First-principles data

At the r2SCAN+D3(BJ)-ATM level, SnHfO4 (Cmmm) shows a volume per atom of 12.3 Å^3/atom.
According to PET-OMat-S (machine-learned potential), Tl2Ga2In3P7 (R3m) has a Hill-averaged shear modulus G_H of 31.50 GPa, a Hill-averaged Young's modulus of 79.87 GPa, a second-order elastic constant C11 of 103.7 GPa, a second-order elastic constant C12 of 36.01 GPa, a second-order elastic constant C13 of 29.26 GPa and a second-order elastic constant C33 of 119.9 GPa.
At the rSCAN level, 1T-PtTe2 shows an electronic density of states near the Fermi level (within about 0.2 eV) of 0.386 states/eV per atom and an average Fermi velocity of 5.153 10⁵ m/s.
According to SevenNet-l3i5 (machine-learned potential), Sc2Se2O6ClF (Pm) has a Hill-averaged shear modulus G_H of 18.31 GPa, a Hill-averaged Young's modulus of 47.31 GPa, a maximum zone-centre vibrational frequency of the computational cell of 842.2 1/cm, a VRH Poisson's ratio of 0.292, an isotropic aggregate V_P of 4.434 km s⁻¹ and an aggregate shear-wave velocity V_S of 2.402 km s⁻¹.